First-principles data

Crystal & Method & Remark & Energy relative to the Pbcn structure [meV/atom] \\
\hline
high-temperature clinoenstatite (magnesium metasilicate) & WC & doubtful: it includes the strain energy of another functional's geometry & 2.78 \\